compound & symmetry & case & functional & remark & defect formation enthalpy ΔHf [eV] \\
\hline
monoclinic Ta5WC6 & #12 & neutral Ta-site vacancy (site 3 of 3), 36-site supercell, all Δμ = 0 relative to the elemental phases & r2SCAN+SOC & doubtful & 3.0 \\